Formula & System & Method & Remark & ¹⁷O quadrupole coupling C_Q (eQV_zz/h) [MHz] & Electric field gradient asymmetry parameter \\
\hline
amorphous phase of In-Ga-Zn-O with 2:1:3 cation stoichiometry & O atom (bonded to 4 Zn; 2.51 Å from the defect) at an O vacancy holding one H (charge -1; as H on metal; the missing O was bonded to 2 In and 2 Zn; nearest metals In at 1.4 Å, In at 2.3 Å, Zn at 2.4 Å, Zn at 3.1 Å and Zn at 3.1 Å) & r²SCAN & such values missed their lab check; a learned potential made the glass; it may ionize in a larger cell; metals trap two of the electrons, and in HSE06 such forms are almost never as stable as charge +1; the sign means little, as η is near 1 & -1.28 & 0.97 \\